{"compound": "amorphous SiO2 surface with a coverage of 4.1 OH/nm²", "system": "etch step (*O)3SiCl + HF(g) → (*O)2SiClF + *OH (HF breaking the Si-O back bond), Si site with initial Si-O bond lengths of 1.61, 1.63 and 1.64 Å and Si-Cl of 2.01 Å, cleavage of the 1.64 Å bond, 1.45 nm² surface cell", "method": "HSE06-D3(BJ)//r2SCAN+rVV10", "remark": "not checked against measurements; one patch of a glass that a learned potential made; one site of one small amorphous model; the surface is metastable, as it has a lower form", "reactant adsorption energy (negative if bound) [eV]": -0.63, "E_rxn (product minus isolated reactants) [eV]": -1.18, "ΔE_rxn (separated reactants → product, best site found) [eV]": -1.61}
{"compound": "2×1-reconstructed Ge(100) with each dimer atom terminated by one H", "system": "reaction Ge-H* + MoO2Cl2 → Ge-MoO2Cl* + HCl (ligand exchange on a hydrogen-ended surface), slab model with a 1.28 nm² lateral cell", "method": "rev-vdW-DF2//r2SCAN+rVV10", "remark": "not checked against measurements", "adsorption energy before reaction (negative if bound) [eV]": -0.38, "reaction energy ΔE, separated reactants → separated products [eV]": 0.40, "E(adsorbed products) − E(separated reactants), before desorption [eV]": 0.21, "energy of desorption of the gaseous product [eV]": 0.19}
{"compound": "β-Si3N4(0001) with 6.0 NH2 and 6.0 NH per nm²", "system": "etch step (*N)SnF3 + H2O(g) → *NH + SnF3(OH)(g) (H2O breaking the last Sn-N back bond; once the site has reacted with 2 HF; Sn in place of the reacting Si atom; the site also has a dative bond to *NH; the site also has a dative bond to *NH2), 1.50 nm² cell", "method": "r2SCAN+rVV10", "remark": "not checked against measurements", "reactant adsorption energy (negative if bound) [eV]": -0.57, "overall reaction energy (isolated reactants to isolated products) [eV]": 1.64, "ΔE_rxn (separated reactants → separated products, best site found) [eV]": 1.51, "reaction energy ΔE_r (free reactants to adsorbed products, desorption excluded) [eV]": -0.97, "desorption energy E_des of the volatile product [eV]": 2.61}
{"compound": "Si(001)-2x1:Cl containing one Ge atom in the subsurface position right below the reaction site", "system": "reaction GeH4(g) + Cl* → H* + GeH3Cl(g) (exchange with a surface group; the two bonds swap partners) at a surface Si atom, slab model with a 2.36 nm² lateral cell", "method": "RPBE//r2SCAN+rVV10", "remark": "not checked against measurements", "adsorption energy before reaction (negative if bound) [eV]": 0.12, "reaction energy ΔE, separated reactants → separated products [eV]": 0.05, "E(adsorbed products) − E(separated reactants), before desorption [eV]": 1.05, "energy of desorption of the gaseous product [eV]": -1.00}
{"compound": "fluorinated α-Al2O3(0001) with 10.2 F/nm²", "system": "ligand transfer F* + AlCl(CH3)2 → Cl* + AlF(CH3)2, which hands Cl to a top Al atom (originally bonded to 2 O and 2 F), periodic surface cell, 1.37 nm² in area", "method": "ωB97M-V//r2SCAN+rVV10", "remark": "not checked against measurements; the starting site has a lower form", "adsorption energy before reaction (negative if bound) [eV]": -1.75, "overall reaction energy, separated reactants to separated products [eV]": -0.04, "energy of the adsorbed products relative to the separated reactants, before desorption [eV]": -2.01, "ΔE_des of the gaseous product [eV]": 1.97}
{"compound": "otherwise Cl-covered Si(001) with a (2×1) reconstruction", "system": "reaction SiH2Cl2(g) → SiH2Cl* + Cl* (dissociative adsorption) at the two atoms of one dimer (bare Si and bare Si), slab model with a 2.36 nm² lateral cell", "method": "HSE06-D3(BJ)//r2SCAN+rVV10 with a ωB97M-V cluster correction", "remark": "not checked against measurements", "adsorption energy before reaction (negative if bound) [eV]": -0.80, "energy change on going from the separated reactants to the product [eV]": -2.35}
{"compound": "H-covered 4H-SiC(000-1) with bilayer steps, apart from the reacting sites", "system": "reaction SiHCl3(g) → SiCl3* + H* (dissociative adsorption; SiCl3 goes to the C atom and H to the Si atom) at an atom of a step's edge and the lower terrace's nearest (bare Si and bare C), slab model with a 2.62 nm² lateral cell", "method": "r2SCAN+rVV10", "remark": "not checked against measurements", "adsorption energy before reaction (negative if bound) [eV]": -0.44, "energy change on going from the separated reactants to the product [eV]": -1.95, "reaction energy ΔE, separated reactants → product, at the most favorable site found [eV]": -3.47}
{"compound": "bare hexagonal La2O3(0001)", "system": "reaction Hf(NMe2)4 → Hf(NMe2)3* + NMe2* (dissociative adsorption), slab model with a 1.20 nm² lateral cell", "method": "r2SCAN+rVV10", "remark": "not checked against measurements", "adsorption energy before reaction (negative if bound) [eV]": -2.66, "energy change on going from the separated reactants to the product [eV]": -1.65, "reaction energy ΔE, separated reactants → product, at the most favorable site found [eV]": -1.86}
{"compound": "hydroxylated β-Ga2O3(010) surface (5.8 terminal OH nm⁻², 5.8 bridging OH nm⁻²)", "system": "reaction OH* + MeSO3H → O3SMe* + H2O (surface group's replacement), slab model with a 1.37 nm² lateral cell", "method": "ωB97M-V//r2SCAN+rVV10", "remark": "not checked against measurements", "adsorption energy before reaction (negative if bound) [eV]": -1.08, "reaction energy ΔE, separated reactants → separated products [eV]": -1.01, "E(adsorbed products) − E(separated reactants), before desorption [eV]": -1.74, "energy of desorption of the gaseous product [eV]": 0.74}
{"compound": "clean (001)-oriented slab of monoclinic HfO2", "system": "etch step *HfF2 + HF(g) → *HfF2-F + H (on 1 O) (HF splitting its H-F bond; once the site has reacted with 2 HF), periodic surface cell, 1.06 nm² in area", "method": "HSE06-D3(BJ)//r2SCAN+rVV10", "remark": "not checked against measurements; the surface is metastable, as it has a lower form", "adsorption energy before reaction (negative if bound) [eV]": -0.46}